Computed values

Q: What does HSE06 give for interstitial H (charge 0; as H on metal; nearest metals Zn at 1.8 Å, Zn at 1.8 Å, Ga at 2.4 Å, Ga at 2.7 Å and Zn at 3.0 Å) in amorphous mixed oxide of indium, gallium and zinc in the atomic proportions 1:3:6 (remark: not checked against measurements; a learned potential made the glass; the structure isn't a minimum in HSE06)?
A: The energy relative to the mean of the two neighbouring charge states, positive if this form is never stable, counting only the hydride at -1 is 2.40 eV.

Task: estimate the HSE06 result for an O vacancy with one H 3.4 Å away (charge 0; as H on metal; the missing O was bonded to 2 In and 2 Ga; the metals nearest to the vacant site are Ga at 1.9 Å, In at 2.0 Å, Zn at 2.2 Å, Ga at 2.9 Å and Zn at 3.7 Å) in amorphous mixed oxide of indium, gallium and zinc in the atomic proportions 3:2:1 (remark: not checked against measurements; a learned potential made the glass; a separate and much higher structure than the next lower charge's).
Answer: E(q) − [E(q+1) + E(q−1)]/2 (positive means charge state q is never stable) 2.13 eV

Task: estimate the HSE06 result for an O vacancy with one H 2.5 Å away (charge 0; as H on metal; the missing O was bonded to 3 Ga; the metals nearest to the vacant site are Ga at 1.8 Å, Ga at 1.8 Å, Ga at 2.5 Å, Ga at 3.1 Å and Ga at 3.4 Å) in Ga2O3 with an amorphous structure (remark: not checked against measurements; a learned potential made the glass).
Answer: E(q) − [E(q+1) + E(q−1)]/2 (positive means charge state q is never stable) 1.32 eV